Computed values

formula & space group & system & method & remark & result \\
\hline
rhodium (Rh) & Fm$\bar{3}$m & Ru solute atom at the (111) surface, referenced to ruthenium replacing a surface-layer rhodium atom in the middle of the terrace, one solute per 8.0 Å of step, on unreconstructed vicinal (332) with terraces of width 12.3 Å and close-packed B steps exposing triangular microfacets & LDA on rescaled PBEsol geometries & not checked against measurements & relative energy of the solute on a step-edge Rh lattice site 0.11 eV; site energy of the solute embedded in the lower terrace in place of a top-layer rhodium atom at the step foot -0.24 eV; relative energy of the step-bound adatom configuration (additional Rh atom taken at the bulk energy per atom) 0.98 eV; site energy of the solute adsorbed on the terrace, with a bulk reservoir for the extra rhodium atom 2.06 eV \\
copper (Cu) & Fm$\bar{3}$m & Ge solute atom at the (111) surface, referenced to germanium replacing a surface-layer copper atom in the middle of the terrace, one solute per 7.6 Å of step, on unreconstructed vicinal (332) with terraces of width 11.7 Å and close-packed B steps exposing triangular microfacets & r²SCAN+rVV10 on rescaled PBEsol geometries & not checked against measurements; sensitive to the k-mesh & relative energy of the solute on a step-edge Cu lattice site -0.19 eV; site energy of the solute embedded in the lower terrace in place of a top-layer copper atom at the step foot 0.51 eV; relative energy of the step-bound adatom configuration (additional Cu atom taken at the bulk energy per atom) 0.20 eV; site energy of the solute adsorbed on the terrace, with a bulk reservoir for the extra copper atom 0.99 eV \\
silicon carbide (SiC) & P6$_{3}$mc & S_C at the (4,4) quadruple Shockley stacking fault (4SSF) on (0001), polytype 4H, Zhdanov indices listed towards the silicon face, defect charge 0, with respect to its h site in the unfaulted crystal & HSE06 on r²SCAN geometries (VASP) & not checked against measurements; the charge may not stay on the guest; a lower structure may be missing & site energy at 0.9 Å from the fault center toward the cation face (hexagonal stacking) -0.273 eV; site energy E$_{site}$ in cubic (ABC) stacking at a distance of 1.6 Å from the central plane of the fault in the anion-face direction -0.287 eV; site energy at 3.5 Å from the fault center toward the cation face (cubic stacking) -0.584 eV \\
boron phosphide (BP) & F$\bar{4}$3m & As solute atom at an B lattice site, coherent TB on (111),, rotation twin, charge state 0, relative to the same site in the bulk & HSE06 on r²SCAN geometries (VASP) & not checked against measurements & segregation energy E$_{seg}$ (negative if favourable) in locally hexagonal stacking, 1.0 Å from the fault centre on the anion-face side 0.198 eV; site energy at 1.6 Å from the fault center toward the cation face (cubic stacking) -0.051 eV \\
ruthenium (Ru) & P6$_{3}$/mmc & W solute atom at the (0001) surface, close-packed B step with a triangular microfacet, on unreconstructed stepped (01$\bar{1}$9) with terraces averaging 10.5 Å wide between alternating A- and B-type steps, one W every 8.1 Å along the step, referenced to substitutional W on a mid-terrace top-layer Ru site & RPBE on rescaled PBEsol geometries & not checked against measurements & relative energy of the solute on a step-edge Ru lattice site 0.19 eV; site energy of the solute embedded in the lower terrace in place of a top-layer ruthenium atom at the step foot -0.33 eV; relative energy of the step-bound adatom configuration (additional Ru atom taken at the bulk energy per atom) 0.94 eV; site energy of the solute adsorbed on the terrace, with a bulk reservoir for the extra ruthenium atom 1.73 eV \\
gold (Au) & Fm$\bar{3}$m & Be solute atom at an Au lattice site, coherent TB on (111),, referenced to the corresponding site in the bulk crystal & PBEsol on rescaled r²SCAN geometries (VASP) & not checked against measurements; a lower structure may be missing & E$_{seg}$ (hexagonal stacking, 0.0 Å from the fault midplane) 0.009 eV; segregation energy in a cubic-stacked layer 2.4 Å from the fault centre 0.012 eV \\
silver (Ag) & Fm$\bar{3}$m & Sn solute atom at an Ag lattice site, coherent TB on (111),, referenced to the corresponding site in the bulk crystal & RPBE on rescaled r²SCAN geometries (VASP) & not checked against measurements & E$_{seg}$ (hexagonal stacking, 0.0 Å from the fault midplane) -0.018 eV; segregation energy in a cubic-stacked layer 2.4 Å from the fault centre -0.004 eV \\